Calculated properties

* VIrAl2 intermetallic (space group No. 225), substitutional Pt on the Ir site (Pt_Ir), 1 out of 8: LDA density of states within about 0.4 eV of the Fermi level 0.617 states/eV per atom, spin polarisation near the Fermi level 62.77 %, net spin moment of the cell 20.64 μB, largest spin moment on one atom 2.090 μB
* europium aluminum germanide (EuAl2Ge2) (space group No. 164), neutral Al-on-Ge antisite (AlGe), simulation box of 30 atoms: HISS density of states within about 0.4 eV of the Fermi level 0.157 states/eV per atom, spin polarisation near the Fermi level 25.55 %, net spin moment of the cell 41.45 μB, largest spin moment on one atom 6.923 μB
* InAu2Bi intermetallic (space group No. 59): r2SCAN+SOC density of states within about 0.4 eV of the Fermi level 0.360 states/eV per atom
* weberite-type Ag2Te2O7, substitutional Nb on the Te site (NbTe) (site 2 of 2), 1 out of 8: r²SCAN density of states within about 0.4 eV of the Fermi level 0.330 states/eV per atom
* AgIn intermetallic (space group No. 191), neutral missing In atom (VIn) (site 1 of 2), simulation box of 36 atoms: r²SCAN density of states within about 0.4 eV of the Fermi level 0.328 states/eV per atom
* ScNi2Al3 (space group P63/mmc): HSE06 density of states within about 0.4 eV of the Fermi level 0.294 states/eV per atom
* Pt6PdSn intermetallic (space group No. 123), neutral missing Pd atom (VPd), simulation box of 32 atoms: r²SCAN density of states within about 0.4 eV of the Fermi level 0.931 states/eV per atom
* hafnium zirconium carbide (Hf5Zr2C7) (space group No. 139): PBEsol density of states within about 0.4 eV of the Fermi level 0.151 states/eV per atom, shear modulus (Hill average) 184.6 GPa, Young's modulus (Hill average) 442.7 GPa, elastic constant C11 484.4 GPa, elastic constant C12 145.6 GPa, elastic constant C13 105.5 GPa
* 3R-NbSe2 (space group No. 160), substitutional Ta on the Nb site (TaNb), x_Ta = 25%: HSE06+D3(BJ) (remark: doubtful: the cells may differ in a second way, such as a distortion that only some of them made, so their differences needn't come from the stated change) density of states within about 0.4 eV of the Fermi level 0.516 states/eV per atom
* Hf2 Mn1 N12 Nb2 Ti7 (space group No. 74), widely separated impurity pair: r²SCAN (remark: doubtful) density of states within about 0.4 eV of the Fermi level 0.383 states/eV per atom, net spin moment of the cell 8.408 μB, largest spin moment on one atom 3.937 μB
* Co3Ni2Cu5 intermetallic (space group No. 156): WC density of states within about 0.4 eV of the Fermi level 0.755 states/eV per atom, spin polarisation near the Fermi level -49.45 %, largest spin moment on one atom 1.708 μB
* barium indium antimonide (BaIn2Sb) (space group No. 99), neutral missing Sb atom (VSb), simulation box of 32 atoms: r2SCAN+SOC density of states within about 0.4 eV of the Fermi level 0.330 states/eV per atom
* zirconium germanide (Zr3Ge2) (space group No. 127): PBEsol density of states within about 0.4 eV of the Fermi level 0.705 states/eV per atom, shear modulus (Hill average) 88.22 GPa, Young's modulus (Hill average) 217.2 GPa, elastic constant C11 267.2 GPa, elastic constant C12 67.03 GPa, elastic constant C13 86.45 GPa
* La4RhPd intermetallic (space group No. 124), neutral O interstitial (O_i), simulation box of 24 atoms: r²SCAN (remark: doubtful: the average over energy may be far from the value at the Fermi level itself, and can even change the other way) density of states within about 0.4 eV of the Fermi level 1.025 states/eV per atom
* iron germanide (Fe13Ge3) (space group No. 221): HSE06 density of states within about 0.4 eV of the Fermi level 0.338 states/eV per atom, spin polarisation near the Fermi level -31.36 %, largest spin moment on one atom 3.116 μB
* L12 ZrRh3, substitutional Hf on the Zr site (HfZr), 1 out of 8: LDA density of states within about 0.4 eV of the Fermi level 0.945 states/eV per atom
* titanium vanadium carbide (Ti2V3C4) (space group No. 12), substitutional Ta on the vanadium site (Ta_V) (6-fold site), 1 out of 9: PBEsol density of states within about 0.4 eV of the Fermi level 0.424 states/eV per atom
* Ca2RhIn8 intermetallic (space group No. 123), neutral missing In atom (VIn) (site 3 of 3), simulation box of 33 atoms: PBEsol density of states within about 0.4 eV of the Fermi level 0.428 states/eV per atom
* hafnium zirconium nickel silicide (Hf2ZrNi4Si4) (space group No. 12), neutral missing Hf atom (VHf), simulation box of 33 atoms: PBEsol density of states within about 0.4 eV of the Fermi level 0.491 states/eV per atom
* B1 InSe: HISS density of states within about 0.4 eV of the Fermi level 0.377 states/eV per atom
* La6 N1 O1 Sn2 (space group No. 225), substitutional C on the O site (CO), 1 out of 4: r²SCAN (remark: doubtful) density of states within about 0.4 eV of the Fermi level 0.664 states/eV per atom
* Ba2Bi (space group I4/mmm), neutral Bi vacancy, 30-atom cell: r2SCAN+SOC density of states within about 0.4 eV of the Fermi level 0.738 states/eV per atom
* D022 NbAl3: r2SCAN-L density of states within about 0.4 eV of the Fermi level 0.173 states/eV per atom
* TiSn2PtS8 (space group P2/m): LDA (remark: doubtful: it relaxed to a cell whose proportions differ from the given one's by over 8%) density of states within about 0.4 eV of the Fermi level 0.214 states/eV per atom